crystal & space group & case & method & remark & result \\
\hline
sodium yttrium oxide (NaYO2) & C2/c, No. 15 & V_Y^{0} (site 1 of 2), 32-atom host supercell & r²SCAN & - & average nearest-neighbor outward relaxation at the defect site 0.219 Å; maximum displacement of a host atom from its unrelaxed position 0.281 Å \\
NiB4 & R-3m & - & GGA-PBEsol & - & average DOS within approximately ±0.2 eV of the Fermi level 0.176 states/eV per atom; polycrystalline shear modulus in the Voigt-Reuss-Hill approximation 165.7 GPa; VRH Young's modulus 410.6 GPa; elastic constant C11 404.4 GPa; elastic constant C12 134.3 GPa; elastic constant C13 189.2 GPa \\
Ru2Cl5I & Amm2 & neutral Xe interstitial, 32-atom cell & HSE & doubtful: the result may owe much to the strain of another method's geometry & average DOS within approximately ±0.4 eV of the Fermi level 0.209 states/eV per atom \\
Zr4NiCu (101) surface & P4/mcc, No. 124 & thickness t = 8.0 Å & r²SCAN & - & electron work function 3.5 eV \\
CaYPt2 & Amm2, No. 38 & - & GGA-PBEsol & - & polycrystalline shear wave velocity 1.826 km/s; Debye temperature derived from elastic moduli 218.5 K \\
ordered Ga0.8Al0.2Sb (100) surface & I-4, No. 82 & thickness t = 19.4 Å & WC & doubtful: it includes the strain energy of another functional's geometry & surface energy 0.7 J/m^2 \\
FeCuO3 & R-3, No. 148 & - & r²SCAN & not the ground state & length of lattice vector a 4.844 Å; unit-cell edge length c 13.71 Å; ρ 5.986 g/cm3; mean nearest-neighbour distance 1.867 Å; shortest interatomic distance d_min 1.841 Å \\
Hf6ZrN7 & C2/m & C substituting for N (site 3 of 4), 1 in 21 & GGA-PBEsol & - & average DOS within approximately ±0.4 eV of the Fermi level 0.297 states/eV per atom \\